{"compound": "orthorhombic LaO2 (010)", "space_group": "Amm2", "system": "5.6 Å film", "method": "DFT-HSE06", "theoretical band-gap energy [eV]": 4.04}
{"compound": "monoclinic InSnI3 (110)", "space_group": "C2/m", "system": "8.6 Å film", "method": "DFT-r2SCAN", "theoretical band-gap energy [eV]": 2.31}
{"compound": "Ca2PdAu", "system": "thin film exposing the (010) face, about 9 Å thick (on the ordered crystal's own axes), with Cu for the outermost Au", "method": "HISS+SOC", "theoretical band-gap energy [eV]": 0.00}
{"compound": "double perovskite Ca2AlNbO6 (010)", "system": "8.1 Å film", "method": "DFT-HSE06", "theoretical band-gap energy [eV]": 4.31}
{"compound": "monoclinic Zr2Mo3Si4 (010)", "space_group": "P2_1/c", "system": "13.4 Å film", "method": "AM05", "theoretical band-gap energy [eV]": 0.00}
{"compound": "monoclinic Pb4SnSe2Te3", "space_group": "Cm", "method": "HSEsol", "theoretical band-gap energy [eV]": 0.79}
{"compound": "orthorhombic LaGa2Al4 (100)", "space_group": "Cmmm", "system": "4.2 Å film", "method": "DFT-r2SCAN", "theoretical band-gap energy [eV]": 0.00}
{"compound": "MnPt2Al", "system": "(110) film, about 12 Å thick", "method": "DFT-PBEsol", "remark": "not the ground state", "theoretical band-gap energy [eV]": 0.00}